{"compound": "single Sb adatom at a square-microfacet (A-type) step on the Rh(111) surface", "method": "DFT (PBEsol)", "remark": "the same calculation in r2SCAN+rVV10 missed its lab check on barriers", "upper-terrace surface diffusion activation energy, hop mechanism [eV]": 0.214, "hopping activation energy along the base of the step [eV]": 0.564, "step-descent barrier by hopping, from the upper step edge [eV]": 0.579, "EES (hopping), descent saddle relative to terrace saddle [eV]": 0.456, "push-out barrier for step descent, from the upper edge [eV]": 0.676, "ΔEES for the exchange mechanism, ETS(descent) − ETS(terrace) [eV]": 0.553}